crystal & case & functional & remark & result \\
\hline
(100) germanium with a 2×1 dimer reconstruction and every dimer atom singly H-terminated & etch step (*Ge)Ge(OH)3 + HF(g) → *GeH + GeF(OH)3(g) (HF breaking the last Ge-Ge back bond; once the site has reacted with 2 H2O), cell area 1.28 nm² & RPBE//r2SCAN+rVV10 & not checked against measurements; may include the relief of strain in an etched pit & reaction energy (from the separated reactants to the separated products) -0.66 eV; reaction energy (from the separated reactants to the adsorbed products, before desorption) -0.38 eV; desorption energy of the gaseous product -0.28 eV \\
reaction AlH(CH3)2* → AlH(CH3)* + CH3* on Al/Ir-terminated IrAl(110) precovered with 2.9 PF3 per nm² & supercell area of 1.02 nm² & optB88-vdW//rev-vdW-DF2 & this method puts whole depositions too far uphill; a bond is so stretched that an adsorbate may be little more than its pieces & reaction energy (each species adsorbed separately) -0.29 eV \\
elementary step CoCl2* → CoCl* + Cl* on CoAl(110) (Al/Co termination, CH3CH(CH2)CH3 precoverage 3.3 nm⁻²) & supercell area of 0.91 nm² & RPBE//rev-vdW-DF2 & this method puts whole depositions too far uphill & reaction energy (each species adsorbed separately) -1.22 eV \\
GeS2 glass & reaction S-S + CH3OH → S-OCH3 + H-S of one molecule with one S-S bond, arithmetic mean across 3 typical bonds & r2SCAN+rVV10 & this method missed its lab check on reaction energies; a learned potential made the glass & reaction energy (from the free gas and the empty glass, negative if favourable) 0.71 eV \\
hydroxylated (110) face of rutile SnO2 with 4.7 terminal OH and 4.7 bridging OH per nm² & reaction O-H* + SnMe(NMe2)3 → O-Sn(NMe2)3* + CH4 (first ligand exchange), 1.29 nm² supercell & rev-vdW-DF2//r2SCAN+rVV10 & not checked against measurements; other bonds change too; sensitive to the slab's thickness & reaction energy (from the separated reactants to the separated products) -1.69 eV; reaction energy (from the separated reactants to the adsorbed products, before desorption) -1.90 eV; desorption energy of the gaseous product 0.20 eV \\
amorphous SiCN:H with a hydrogen content of 21 at.% (simulation cell Si46N32C26H28) & reaction Si-H + H2 → Si-H + H2 of one molecule with one Si-H bond, reaction at Si having 1 Si–H, 2 Si–N and 1 Si–C bonds, cleaving a representative 1.49 Å bond to H that is coordinated to 1 Si & r2SCAN on r2SCAN+rVV10 geometries & the same calculation in r2SCAN+rVV10 missed its lab check on reaction energies; the glass is a bond-switching model; this glass's gap and easiest reactions may be those of defects; an exchange, so it measures only a rearrangement of the glass & reaction energy (from the free gas and the empty glass, with the by-product removed to the gas, negative if favourable) 0.00 eV \\
reaction Ir(CH2CHCHCH2)(Cp)* → Ir(Cp)* + CH2CHCHCH2* on Ir(100) & - & RPBE//rev-vdW-DF2 & this method puts whole depositions too far uphill & reaction energy (each species adsorbed separately) -3.98 eV \\
CH3OH* → CH3* + OH* step on chd-precovered Ru(0001) (1.9 chd nm⁻²) & 1.59 nm² cell, chd: 1,3-cyclohexadiene & rev-vdW-DF2 & not checked against measurements & reaction energy (each species adsorbed separately) -0.89 eV \\
reaction Si2H6* → 2 SiH3* on Rh(111) precovered with 1.3 hfac per nm² & 1.57 nm² cell, hfac: hexafluoroacetylacetonate & rev-vdW-DF2 & not checked against measurements; it may split as it lands & reaction energy (each species adsorbed separately) -4.70 eV \\
bare W(110) & reaction NMe2* + H* → HNMe2 (ligand's removal by adsorbed hydrogen; following HNMe2 → NMe2* + H*), 1.13 nm² cell & RPBE//r2SCAN+rVV10 & not checked against measurements & reaction energy (to the separated products) 1.04 eV \\
dissociation step *CHCHCC → *C2H2 + *C2 on the (110) facet of CoSi2 terminated by both Co and Si & - & RPBE//rev-vdW-DF2 & not checked against measurements & reaction energy (each species adsorbed separately) 0.19 eV \\
splitting of CH3N(CH3)CH2CH2* into N(CH3)2* and C2H4* on the Ni2Al3(10-11) surface with aluminum as the outermost layer & - & RPBE//rev-vdW-DF2 & not checked against measurements & reaction energy (each species adsorbed separately) -1.01 eV \\